DFT (r2SCAN) predicts that a neutral missing Ag atom (site 4 of 5) in monoclinic Sn4Cu6Ag5Ni (Pm) (32-atom cell) has a density of states N(E) averaged over approximately E_F ± 0.4 eV of 0.319 states/eV per atom.
DFT-LDA predicts that a (110)-oriented tetragonal La5Se4S surface (I4/mmm) (9.0 Å film) (remark: doubtful: it includes the strain energy of another functional's geometry) has a surface energy of 0.66 J/m2.
DFT (PBEsol) predicts that tetragonal GaInNa2S4 (I-4) has a formation enthalpy of -0.91 eV/atom.
SCAN0 predicts that cubic IrAsTe (P2_13) has a theoretical band gap E_g of 2.29 eV.